First-principles data

Within DD-RSH-CAM, interstitial Al in alpha-Si3N4 (P31c) is found to have an Al–N nearest-neighbour bond length for charge -5 of 1.81 Å.